BaSrMg4 [F-43m]; r2SCAN; formation energy -0.10 eV/atom
trigonal Zn2CdTe3 [P31m, No. 157]; PET-OMat-S (machine-learned potential); volume 31.7 Å³/atom